DFT results

Cu$_5$Pt$_5$La$_2$ (Pmmm) by r2SCAN => stiffness matrix element C$_{44}$ 59.8 GPa, stiffness matrix element C$_{55}$ 55.8 GPa, stiffness matrix element C$_{66}$ 61.7 GPa
HgCsSbTe$_3$ (Cmc2$_1$) by r²SCAN+rVV10 => 5p-projected electron count per Sb site in the occupied bands 2.7, 5s-projected electron count per Te site in the occupied bands 1.9, occupied Te 5s band center relative to the valence band maximum -10.72 eV, 5p-projected electron count per Te site in the occupied bands 4.6, occupied Te 5p band center relative to the valence band maximum -1.97 eV
In$_2$Ir$_3$V (P4/mmm) by r2SCAN => absolute value of the nuclear quadrupole coupling constant of indium 116 MHz, max. NQR freq. (In) 19.3 MHz
NpYTl$_2$Se$_4$ (P2/m) by r²SCAN+rVV10 shifted to the HSE06 gap => index of refraction along b at a wavelength of 589 nm 2.67, n(589 nm, E ⊥ ab) 2.91, refractive index along the a axis at 589 nm 3.10